Ga4AlBN4Sb2 (space group Cm)
functional: DFT-r2SCAN
V/N: 14.6 Å^3/atom

La2Zr2S7 (space group Fd-3m)
functional: DFT-r2SCAN
G_VRH: 34.50 GPa
isotropic Young's modulus in the Voigt–Reuss–Hill (VRH) scheme: 90.50 GPa
C11: 131.8 GPa
C12: 54.23 GPa
C44: 31.92 GPa

ZrV2SiC4 (space group P3m1)
functional: MACE-MPA-0 (machine-learned potential)
V/N: 12.2 Å^3/atom

LaAlB2O6 (space group R-3)
functional: DFT-HSE06
calculated minimum direct band gap: 7.287 eV

Al4Se4BrClI2 (space group P1), with the lattice vectors of Al4Te4BrClI2
functional: B3LYP
calculated band gap: 3.15 eV

WO3 (tungstic oxide) (space group P-42_1m), (110) biaxial strain, ε = +1%
functional: LAK
remark: doubtful
electron effective mass m*: 0.39 m₀
observed: unstrained WO3 (P21/c): electron mass 0.9 m_e (298 K, approximate value)

Ca2CoAu3 (space group C2/m)
functional: HISS
calculated band gap: 0.00 eV

C40 molybdenum disilicide, uniaxial [0001] strain of -1.5%
functional: DFT-HSE06
calculated band gap: 0.52 eV

CaCuO2 (space group Cmmm)
functional: r²SCAN+D3(BJ)
mean density of states in a window of roughly ±0.2 eV centred on EF: 0.274 states/eV per atom

Mn2Fe3Tl4 (space group P-3m1), P = 12 GPa
functional: DFT-HSE06
calculated band gap: 0.00 eV

C5H5FIN (space group P21/m)
functional: PET-MAD-S 1.6+D3(BJ) (machine-learned potential)
remark: doubtful: it relaxed to a cell whose proportions differ from the given one's by over 8%
V/N: 13.6 Å^3/atom

Pd3Au2AgPb2 (space group Amm2)
functional: DFT-PBEsol
V/N: 17.9 Å^3/atom

CuTl5 (space group P4/mmm)
functional: optB88-vdW
mean density of states in a window of roughly ±0.2 eV centred on EF: 0.522 states/eV per atom

K2SCl4Br2 (space group I4/mmm)
functional: DFT-PBEsol
electron effective mass m*: 0.40 m₀

Li2CdGeS4 (space group I-42m)
functional: DFT-PBEsol
enthalpy of formation: -0.86 eV per atom

B4BiAsSb2 (space group Amm2)
functional: MACE-MPA-0 (machine-learned potential)
enthalpy of formation: 0.43 eV per atom